DFT results

Within DFT (PBEsol), the Al2AgCo (110) surface (P4/mmm) (8.1 Å slab) is found to have a net moment of 0.01 μB per atom. Within DFT (PBE), the CoRuGeSi (100) surface (P21) (4.6 Å slab) is found to have a net moment of 0.11 μB per atom.